compound & symmetry & system & functional & strain energy per atom [meV per atom] & shear stress σ$_{s}$ [GPa] \\
\hline
ordered Sr$_{0.75}$Ca$_{1.25}$As & C2 & [010], [001] shear strain component = +1.12% & HISS & -0.995 & 0.162 \\